{"compound": "GaAlIn2P4", "space_group": "Cm", "method": "PBE", "average distance from Ga to its 4 nearest neighbors [Å]": 2.408, "average distance from Al to its 4 nearest neighbors [Å]": 2.398}
{"compound": "Ga6P2As3Sb", "space_group": "Cm", "method": "r2SCAN", "average distance from Ga to its 4 nearest neighbors [Å]": 2.458}
{"compound": "β-Ga2O3", "space_group": "C2/m", "method": "PBE", "average distance from Ga to its 4 nearest neighbors [Å]": 1.930}
{"compound": "Ga3In5Te8", "space_group": "C2", "method": "r2SCAN", "average distance from Ga to its 4 nearest neighbors [Å]": 2.829}
{"compound": "GaCsS2-mC16", "method": "r2SCAN", "average distance from Ga to its 4 nearest neighbors [Å]": 2.288}
{"compound": "GaInSeTe", "space_group": "Pm", "method": "PBE+D3(BJ)", "average distance from Ga to its 4 nearest neighbors [Å]": 2.596}
{"compound": "GaIn2P2As", "space_group": "Cm", "method": "PBE", "average distance from Ga to its 4 nearest neighbors [Å]": 2.465}
{"compound": "Al3Ga2InSb6", "space_group": "C2", "method": "PBE", "average distance from Ga to its 4 nearest neighbors [Å]": 2.695, "average distance from In to its 4 nearest neighbors [Å]": 2.842}
{"compound": "Al2GaIn2ScN6", "space_group": "Cm", "method": "r2SCAN", "average distance from Ga to its 4 nearest neighbors [Å]": 1.975, "average distance from In to its 4 nearest neighbors [Å]": 2.144}
{"compound": "Ga4AlInN6", "space_group": "Cm", "method": "PBEsol", "average distance from Ga to its 4 nearest neighbors [Å]": 1.956, "average distance from Al to its 4 nearest neighbors [Å]": 1.928}
{"compound": "GaAl3P2As2", "space_group": "Fmm2", "method": "PBE", "average distance from Ga to its 4 nearest neighbors [Å]": 2.441}
{"compound": "GaInN2", "space_group": "Cm", "method": "PBEsol", "average distance from Ga to its 4 nearest neighbors [Å]": 1.979}
{"compound": "InGa2AlO6", "space_group": "Cm", "method": "PBEsol", "average distance from Ga to its 4 nearest neighbors [Å]": 1.855, "average distance from In to its 4 nearest neighbors [Å]": 2.124}
{"compound": "Al2Ga4P3As3", "space_group": "P1", "method": "PBEsol", "average distance from Ga to its 4 nearest neighbors [Å]": 2.405}